Computed values

Q: What does LAK on r2SCAN geometries give for an O vacancy (charge +1; the missing O was bonded to 1 In and 2 Ga; nearest metals Ga at 1.8 Å, Ga at 1.8 Å, In at 2.3 Å, Zn at 3.1 Å and Ga at 3.4 Å) in amorphous phase of In-Ga-Zn-O with 1:1:2 cation stoichiometry (remark: not checked against measurements; a learned potential made the glass; this form is never the stable one in HSE06)?
A: The square root of the second central moment of the full EPR spectrum due to In, Ga and H hyperfine interactions is 39.3 mT, the standard deviation of the full EPR spectrum due to In, Ga and H hyperfine splittings excluding the largest-contributing nucleus is 18.8 mT and the spin participation ratio (as a fraction of a cell of about 160 atoms) is 0.067.

Task: estimate the DFT-HSE06 result for an O interstitial paired with an As-on-Si substitution in low quartz (SiO2) (most stable geometry for each charge state) (remark: not checked against measurements).
Answer: lowest principal value of the elastic dipole tensor for q = +1, EF = E_VBM (positive = expansive) -3.3 eV, second-largest principal value of the elastic dipole tensor Pij at q = +1 with the Fermi level at the valence band edge (positive sign for expansion) -1.2 eV and P1 in the +1 charge state for EF = Ev (elastic dipole principal values ordered P1 ≥ P2 ≥ P3, positive for dilatation of the crystal) 11.0 eV

Q: What does DFT-r2SCAN give for a H interstitial paired with a Zn-on-Ga substitution in GaP (charge 0, C3v symmetry, local vibrational mode: the 2nd highest of 4, a bend or wag of H across its bond to P, 2-fold degenerate) (remark: less sure, as it changed much in a smaller cell)?
A: The fraction of the mode's kinetic energy localized on the defect's H atom is 0.62 and the fraction of the mode's kinetic energy on a P atom 1.41 Å from the defect's H atom is 0.22.

Task: estimate the RPBE ΔSCF on r2SCAN+rVV10 geometries result for a Cl atom (bonded to B, and to Cu of the surface; one of 3 alike) of intact adsorbed BCl3 on bare Cu(111) (coverage 1.14 per nm²) (remark: its lab check passed, but had no case like this).
Answer: Cl 2p3/2 BE (vs. EF, one-point calibration to experiment) 199.18 eV